Simulation summary

formula	space group	system	theory	result	experimental value
rhombohedral ordered Mg<sub>0.5</sub>Zn<sub>0.5</sub>O	R-3m	-	PBEsol	lowest optical phonon frequency at Γ (imaginary shown as negative) 165.1 cm⁻¹	-
orthorhombic PbSnO<sub>2</sub>	Cmc2<sub>1</sub>	-	LDA	calculated band gap 1.27 eV	-
V2S3Te	P3m1	-	r2SCAN+rVV10	magnetic moment per atom 0.30 μB per atom	-
YIn2AlO6	R3	-	SevenNet-l3i5 (machine-learned potential)	formation energy -2.35 eV/atom	-
cubic LaAlO<sub>3</sub>	Pm-3m	uniaxial strain ε = +3% along [111]	PET-OMAD-S (machine-learned potential)	ΔE vs. the undeformed cell 9.515 meV atom⁻¹; axial stress under uniaxial loading (tensile positive) 8.727 GPa	-
B32 LiIn	-	-	PBEsol	mean nearest-neighbor separation 2.935 angstrom; a 6.778 angstrom; In-site bond length averaged over the 8 nearest neighbours 2.935 angstrom	a = 6.75 Å (NaTl type, measured at 300 K, corrected to 10 K for thermal expansion)
Li3TlV2O6	Pc	-	PBE+U	cell volume per atom 12.8 Å³/atom	-
rhombohedral ordered In<sub>0.2</sub>Al<sub>0.8</sub>P<sub>0.4</sub>As<sub>0.6</sub>	R3m	uniaxial strain ε = +1% along [0001]	GFN1-xTB (tight binding)	ΔE vs. the undeformed cell 0.709 meV atom⁻¹; axial stress under uniaxial loading (tensile positive) 1.014 GPa	-